orthorhombic GdNi₂Pd₂In intermetallic in Imm2, No. 44; PBEsol+SOC; net moment 1.15 μB per atom
titanium nickel arsenide Ti₆NiAs₂, (101̄0)-oriented slab, about 12 Å thick, orientation given in the ordered crystal's axes, with hafnium in place of the outermost titanium; PBEsol (remark: doubtful); density of states within about 0.2 eV of the Fermi level 0.973 states/eV per atom
triclinic barium iridium oxide BaIrO₅ (001) surface in P1̄, No. 2, thickness t = 13.2 Å; vdW-DF-cx (remark: doubtful: it includes the strain energy of another functional's geometry); surface energy 0.66 J/m²
triclinic niobium rhenium sulfide NbReS₄ in P1̄, No. 2, Bi atom occupying a Nb lattice site, 1-in-6 replacement; rev-vdW-DF2 (remark: doubtful: it includes the strain energy of another functional's geometry); substitution energy 4.72 eV
cubic V₄Co₃Ru intermetallic in Im3̄m, No. 229; PBEsol; net moment 0.77 μB per atom
Mo4S7Te in Cm, neutral S vacancy (site 4 of 7), 24-atom cell, from the pure elements; HSE06+D3(BJ) (remark: doubtful: it includes the strain energy of another functional's geometry); defect formation energy 3.78 eV
trigonal Mo₃Se₂Te₆Ti in P3m1, No. 156, neutral Te-site vacancy (site 3 of 6), vs. pure elements, 36 atoms/cell; HSE06 (remark: doubtful: it includes the strain energy of another functional's geometry); defect formation energy 2.93 eV
cubic TaNbWMo intermetallic in F4̄3m, No. 216; PBEsol; lowest optical phonon at the zone centre (negative if imaginary) 175.1 cm⁻¹
ScCu3Ga2 in P63/mmc, neutral H interstitial, 36-atom cell, from the pure elements; PET-OMAD-S (machine-learned potential); defect formation energy -0.36 eV
cubic Sc₂PdAg intermetallic in Fm3̄m, No. 225, neutral Pd-site vacancy, vs. pure elements, 32 atoms/cell; r2SCAN; defect formation energy 2.60 eV
trigonal cesium rubidium mercury fluoride CsRbHgF₆ in P3m1, No. 156, neutral native Rb interstitial, vs. pure elements, 27 atoms/cell; PBEsol; defect formation energy -3.37 eV
rhombohedral rubidium oxide Rb₂O (112̄0) surface in R3̄m, No. 166, thickness t = 6.3 Å; PBEsol (remark: doubtful: the cells may differ in a second way, such as a distortion that only some of them made, so their differences needn't come from the stated change); ionization potential 2.05 eV
triclinic Ge₉Si₂Sn₃ in P1, No. 1, neutral Ge-site vacancy (site 8 of 9), vs. pure elements, 28 atoms/cell; PBEsol; defect formation energy 1.50 eV
tetragonal titanium copper germanide TiCu₂Ge in P4/mmm, No. 123, neutral C interstitial, vs. pure elements, 32 atoms/cell; HSE06 (remark: doubtful: it includes the strain energy of another functional's geometry); defect formation energy 0.49 eV
orthorhombic yttrium scandium germanide Y₃ScGe₈ in C222, No. 21; vdW-DF2 (remark: doubtful: it includes the strain energy of another functional's geometry); energy of mixing from YGe2 and ScGe2 in the I41/amd structure 10.25 meV/atom
orthorhombic vanadium niobium oxide VNbO₄ in Pbcn, No. 60; r2SCAN; energy of formation -2.81 eV per atom
orthorhombic Cd₅S₃Te₂ (100) surface in Imm2, No. 44, thickness t = 8.6 Å; PBEsol; surface energy 0.31 J/m²
rhombohedral FHK₂ in R3̄m, No. 166; SevenNet-0 (machine-learned potential); energy of formation -1.42 eV per atom
BaSrNiF6 in P3m1; PBEsol; bulk modulus 82 GPa
rhombohedral CoCu₆Al intermetallic in R3̄m, No. 166, (112̄0)-oriented surface, thickness t = 6.0 Å; HSE06; density of states within about 0.2 eV of the Fermi level 0.273 states/eV per atom; spin polarisation near the Fermi level -13.89 %; largest spin moment on one atom 1.974 μB
rock-salt TiN in Fm-3m; HSE06; density of states within about 0.4 eV of the Fermi level 0.308 states/eV per atom
monoclinic Zr₆MoAg intermetallic in C2/m, No. 12; PET-OMat-S (machine-learned potential); bulk modulus 101 GPa
cubic PdIn intermetallic in Pm3̄m, No. 221, Ta atom occupying an In lattice site, 1-in-16 replacement; r2SCAN; substitution energy 1.35 eV
WMo in P4/nmm, (100) surface, 4.4 Å film; PBEsol (remark: doubtful); density of states within about 0.2 eV of the Fermi level 0.930 states/eV per atom
rhombohedral C₂MoSi in R3m, No. 160, neutral native Mo interstitial, vs. pure elements, 32 atoms/cell; PET-MAD-S 1.6 (machine-learned potential); defect formation energy 2.69 eV
monoclinic S₃Se₂Sr₆Te in Cm, No. 8; LDA (remark: doubtful: it includes the strain energy of another functional's geometry); energy of mixing from Sr3SeTe2 and Sr3SeS2 in the P-3m1 structure 21.41 meV/atom
Mn6Fe3Co2Ge in Cmmm; optPBE-vdW; net moment 1.76 μB per atom
monoclinic manganese chromium oxide Mn₄CrO₈ in C2/m, No. 12, Ni atom occupying a Mn lattice site (site 2 of 3), 1-in-8 replacement; r2SCAN (remark: not the ground state); substitution energy 1.94 eV
Ga5As3Sb2 in I-4m2, neutral Ga-on-As antisite (site 1 of 2), 30-atom cell, from the pure elements; LDA; defect formation energy 1.65 eV
hexagonal zirconium platinum silicide ZrPtSi in P6₃mc, No. 186; PBEsol; energy of formation -1.11 eV per atom
Rh3Si in I4/mcm, (101) surface, 8.6 Å film; r2SCAN+SOC; density of states within about 0.2 eV of the Fermi level 0.876 states/eV per atom
tetragonal barium scandium oxide Ba₂Sc₂O₅ in P4/mmm, No. 123, Y atom occupying a Ba lattice site (8-fold site), 1-in-8 replacement; AM05; computed widest gap near the Fermi level 1.747 eV; computed gap between filled and empty levels 0.000 eV